| compound | theory | remark | result |
|---|---|---|---|
| fragmentation of adsorbed Al(C2H5)Cl2 into AlCl2 and C2H5 adspecies on Al-terminated RuAl(100) | harmonic transition-state theory on rev-vdW-DF2 | this method missed its lab check on barriers | log₁₀ of the forward rate constant k_f (s⁻¹) at 200 °C 2.1; log₁₀ of the forward rate constant k_f (s⁻¹) at 300 °C 3.9; log₁₀ of the forward rate constant k_f (s⁻¹) at 400 °C 5.2; log10 of the reverse rate constant in s⁻¹ at 300 °C, per site at unit coverages 9.0; reactive sticking coefficient at 300 °C (log10) 0.0 |
| Mo(PF)F2* dissociation into MoF2* and PF* on Mo(110) | harmonic transition-state theory on RPBE//rev-vdW-DF2 | - | log₁₀ of the forward rate constant k_f (s⁻¹) at 200 °C 8.1; log₁₀ of the forward rate constant k_f (s⁻¹) at 300 °C 8.9; log₁₀ of the forward rate constant k_f (s⁻¹) at 400 °C 9.4; log10 of the reverse rate constant in s⁻¹ at 300 °C, per site at unit coverages 7.3 |